Simulation summary

short-circuited metal-insulator-metal stack (metal: Cr(001), insulator: wurtzite AlN(0001)), 8 cation layers, mismatch taken up by straining the bcc Cr, abrupt interfaces, no domain walls by r2SCAN+rVV10 (remark: not checked against measurements) → ratio of the out-of-plane polarization in the middle of the film to that of the bulk 100 %
(110)-oriented molybdenum with 10.7 × 10¹⁴ sulfur atoms/cm² added to its bare surface, recoil ejection of S from the surface, outermost surface S, 3-fold coordinated to Mo, one run after a 5.605 eV kick straight out along the normal, lateral cell area 0.84 nm², 0 K by r2SCAN molecular dynamics → atomic-sphere-projected spin magnetic moment of the sulfur at 9.38 fs into the trajectory 0.00 μB, atomic-sphere-projected spin magnetic moment of the sulfur at 21.23 fs into the trajectory 0.00 μB, atomic-sphere-projected spin magnetic moment of the sulfur at 37.96 fs into the trajectory 0.66 μB, atomic-sphere-projected spin magnetic moment of the sulfur at 57.39 fs into the trajectory 0.89 μB, atomic-sphere-projected spin magnetic moment of the sulfur at 87.11 fs into the trajectory 1.04 μB
F/a-HfO$_2$ at 6.7 F atoms nm⁻², Cl atom (bonded to Ti; Cl-Ti 2.20 Å) of intact adsorbed TiCl4, surface concentration Γ = 0.84 nm⁻² by PBEsol ΔSCF on r2SCAN+rVV10 geometries (remark: not checked against measurements; one small patch, and a learned potential made the glass; the surface is metastable, as it has a lower form; a bond of the surface opens) → Cl 2p3/2 XPS chemical shift referenced to the Cl atom bonded to Ti in the free TiCl$_4$ molecule -2.28 eV
a parallel bilayer of GaSe-type AlSe on PtSe2 in AbC BccB stacking, sites lettered from the bottom, anions in capitals, strained to a common lattice by HSE06 on r2SCAN+rVV10 geometries (remark: not checked against measurements) → VBM relative to the vacuum level above (at 0.24 of the way from Γ to K) -5.918 eV, fraction of the VBM probability density in layer 1 from the bottom 64 %, fraction of the VBM probability density in layer 2 from the bottom 36 %, conduction-band minimum E$_{CBM}$ at fractional position 0.44 along Γ→M, with the vacuum level above set to zero -4.071 eV, layer 1 contribution to the CBM (layers counted from the bottom) 97 %, layer 2 contribution to the CBM (layers counted from the bottom) 3 %
palladium monosilicide (Pnma), isolated [001] wire in vacuum, 0.86 nm in diameter,, 24 atoms/cell, cell formula Pd$_{12}$Si$_{12}$ by r2SCAN (remark: this method missed its lab check on elements' work functions; partly reconstructed from the ideal cut) → workfunction ϕ 4.79 eV
BH$_2$N(C(CH$_3$)(NCH(CH$_3$)$_2$))(CH(CH$_3$)$_2$) on Co(0001) by rev-vdW-DF2 (remark: this method missed its lab check on binding energies; a lower, chelated state may have been missed) → ΔG of adsorption at 400 °C and a pressure of 10 Pa, harmonic adsorbate model -0.09 eV
Na adatom on freestanding 1H-MoS$_2$ (monolayer, ε = 6% biaxial tension) with one S vacancy on each side, nearest to each other by RPBE on r2SCAN+rVV10 geometries (remark: the same calculation in r2SCAN+rVV10 missed its lab check; the highest hop lies on one face, not in the crossing) → saddle-point energy for permeation relative to the free atom -0.59 eV, energy of the penetration transition state referenced to the adatom on the pristine sheet 1.14 eV
SiO$_2$(101) (α-cristobalite, 4.9 single silanols/nm²), band of the rock of CH3 bonded to N (the 2nd highest in wavenumber of 3 such; 2 modes per cell) at the reacting site after the step O-SiMe3* + ZrCp(NMe2)3 → O-Zr(C5H5)(NMe2)2* + SiMe3(NMe2) (earlier: SiMe3(NMe2) binds at O-H and loses NMe2 as HNMe2), 1.6 nm² supercell by r2SCAN+rVV10 (remark: such values missed their lab check in r2SCAN+rVV10; the product may have lower forms) → harmonic vibrational frequency of the band's lowest mode 1142 cm-1, harmonic frequency ω of the band's highest-frequency mode 1158 cm-1